Calculated properties

CuAu-I ordered InGaAs2 in P-4m2, Br migration by the interstitial mechanism, an ordered alloy, path: the lowest for long-range travel within one plane, charge +1; HSE06 (remark: a rival form or path lies close; not checked against measurements); minimum eigenvalue of ΔP_ij = P_ij(saddle) − ⟨P_ij(ground state)⟩, averaged over orientations, P being the elastic dipole tensor (positive for expansion): -2.5 eV; ΔP_2 (ΔP_1 ≤ ΔP_2 ≤ ΔP_3), principal values of the saddle-point elastic dipole minus the orientation-averaged ground-state dipole, positive = expansive: -0.9 eV; highest principal value of the activation elastic dipole tensor (saddle point minus orientation-averaged ground state, positive for expansion): 8.9 eV
zinc blende ZnS in F-43m, bromine interstitial migration, path: the lowest for long-range travel, charge +1; HSE06 (remark: not checked against measurements); minimum eigenvalue of ΔP_ij = P_ij(saddle) − ⟨P_ij(ground state)⟩, averaged over orientations, P being the elastic dipole tensor (positive for expansion): -2.6 eV; ΔP_2 (ΔP_1 ≤ ΔP_2 ≤ ΔP_3), principal values of the saddle-point elastic dipole minus the orientation-averaged ground-state dipole, positive = expansive: -1.4 eV; highest principal value of the activation elastic dipole tensor (saddle point minus orientation-averaged ground state, positive for expansion): 2.2 eV
Cu2O in Pn-3m, Ni migration by the interstitial mechanism, path: the lowest for long-range travel, charge 0; PBEsol (remark: a rival form or path lies close; not checked against measurements); minimum eigenvalue of ΔP_ij = P_ij(saddle) − ⟨P_ij(ground state)⟩, averaged over orientations, P being the elastic dipole tensor (positive for expansion): -2.3 eV; ΔP_2 (ΔP_1 ≤ ΔP_2 ≤ ΔP_3), principal values of the saddle-point elastic dipole minus the orientation-averaged ground-state dipole, positive = expansive: -0.8 eV; highest principal value of the activation elastic dipole tensor (saddle point minus orientation-averaged ground state, positive for expansion): 2.9 eV
3C-GaP, zinc interstitial migration, path: the lowest for long-range travel, charge 0; HSE06 (remark: a rival form or path lies close; not checked against measurements); minimum eigenvalue of ΔP_ij = P_ij(saddle) − ⟨P_ij(ground state)⟩, averaged over orientations, P being the elastic dipole tensor (positive for expansion): -4.2 eV; ΔP_2 (ΔP_1 ≤ ΔP_2 ≤ ΔP_3), principal values of the saddle-point elastic dipole minus the orientation-averaged ground-state dipole, positive = expansive: -0.4 eV; highest principal value of the activation elastic dipole tensor (saddle point minus orientation-averaged ground state, positive for expansion): 2.2 eV
bixbyite Sc₂O₃, calcium interstitial migration, path: the lowest for long-range travel, charge +2; PBEsol (remark: not checked against measurements); minimum eigenvalue of ΔP_ij = P_ij(saddle) − ⟨P_ij(ground state)⟩, averaged over orientations, P being the elastic dipole tensor (positive for expansion): -4.2 eV; ΔP_2 (ΔP_1 ≤ ΔP_2 ≤ ΔP_3), principal values of the saddle-point elastic dipole minus the orientation-averaged ground-state dipole, positive = expansive: 6.6 eV; highest principal value of the activation elastic dipole tensor (saddle point minus orientation-averaged ground state, positive for expansion): 15.9 eV
hexagonal La₂O₃, palladium interstitial migration, path: the lowest for long-range travel within one plane, charge +2; HSE06 (remark: a rival form or path lies close; not checked against measurements); minimum eigenvalue of ΔP_ij = P_ij(saddle) − ⟨P_ij(ground state)⟩, averaged over orientations, P being the elastic dipole tensor (positive for expansion): -1.7 eV; ΔP_2 (ΔP_1 ≤ ΔP_2 ≤ ΔP_3), principal values of the saddle-point elastic dipole minus the orientation-averaged ground-state dipole, positive = expansive: 0.3 eV; highest principal value of the activation elastic dipole tensor (saddle point minus orientation-averaged ground state, positive for expansion): 11.4 eV
c-BN, silicon interstitial migration, path: the lowest for long-range travel, charge +2; HSE06 (remark: a rival form or path lies close; not checked against measurements); minimum eigenvalue of ΔP_ij = P_ij(saddle) − ⟨P_ij(ground state)⟩, averaged over orientations, P being the elastic dipole tensor (positive for expansion): -16.9 eV; ΔP_2 (ΔP_1 ≤ ΔP_2 ≤ ΔP_3), principal values of the saddle-point elastic dipole minus the orientation-averaged ground-state dipole, positive = expansive: -12.9 eV; highest principal value of the activation elastic dipole tensor (saddle point minus orientation-averaged ground state, positive for expansion): 17.4 eV
α-Ta, vacancy-mediated zirconium diffusion on the tantalum sublattice, path: the lowest for long-range travel; PBEsol (remark: this method missed its lab check); minimum eigenvalue of ΔP_ij = P_ij(saddle) − ⟨P_ij(ground state)⟩, averaged over orientations, P being the elastic dipole tensor (positive for expansion): -1.6 eV; ΔP_2 (ΔP_1 ≤ ΔP_2 ≤ ΔP_3), principal values of the saddle-point elastic dipole minus the orientation-averaged ground-state dipole, positive = expansive: 0.9 eV; highest principal value of the activation elastic dipole tensor (saddle point minus orientation-averaged ground state, positive for expansion): 3.0 eV
tetragonal rutile SnO₂, ruthenium interstitial migration, path: the lowest for long-range travel, charge +2; r2SCAN (remark: a change of spin could lower the barrier; a rival form or path lies close; the supercell may bias an open shell's anisotropy; not checked against measurements); minimum eigenvalue of ΔP_ij = P_ij(saddle) − ⟨P_ij(ground state)⟩, averaged over orientations, P being the elastic dipole tensor (positive for expansion): -17.6 eV; ΔP_2 (ΔP_1 ≤ ΔP_2 ≤ ΔP_3), principal values of the saddle-point elastic dipole minus the orientation-averaged ground-state dipole, positive = expansive: 18.6 eV; highest principal value of the activation elastic dipole tensor (saddle point minus orientation-averaged ground state, positive for expansion): 23.4 eV
cubic CaF₂, oxygen interstitial migration, path: the lowest for long-range travel, charge 0; HSE06 (remark: a rival form or path lies close; not checked against measurements); minimum eigenvalue of ΔP_ij = P_ij(saddle) − ⟨P_ij(ground state)⟩, averaged over orientations, P being the elastic dipole tensor (positive for expansion): 0.3 eV; ΔP_2 (ΔP_1 ≤ ΔP_2 ≤ ΔP_3), principal values of the saddle-point elastic dipole minus the orientation-averaged ground-state dipole, positive = expansive: 4.2 eV; highest principal value of the activation elastic dipole tensor (saddle point minus orientation-averaged ground state, positive for expansion): 4.8 eV
θ-Al₂O₃, argon interstitial migration, path: the lowest for long-range travel along one line, charge 0; HSE06 (remark: not checked against measurements); minimum eigenvalue of ΔP_ij = P_ij(saddle) − ⟨P_ij(ground state)⟩, averaged over orientations, P being the elastic dipole tensor (positive for expansion): -5.8 eV; ΔP_2 (ΔP_1 ≤ ΔP_2 ≤ ΔP_3), principal values of the saddle-point elastic dipole minus the orientation-averaged ground-state dipole, positive = expansive: -0.2 eV; highest principal value of the activation elastic dipole tensor (saddle point minus orientation-averaged ground state, positive for expansion): 7.2 eV
3C-SiC in F-43m, vacancy-mediated tellurium diffusion on the silicon sublattice, path: the lowest for long-range travel, charge +1; r2SCAN (remark: a rival form or path lies close; not checked against measurements); minimum eigenvalue of ΔP_ij = P_ij(saddle) − ⟨P_ij(ground state)⟩, averaged over orientations, P being the elastic dipole tensor (positive for expansion): 5.5 eV; ΔP_2 (ΔP_1 ≤ ΔP_2 ≤ ΔP_3), principal values of the saddle-point elastic dipole minus the orientation-averaged ground-state dipole, positive = expansive: 20.8 eV; highest principal value of the activation elastic dipole tensor (saddle point minus orientation-averaged ground state, positive for expansion): 27.2 eV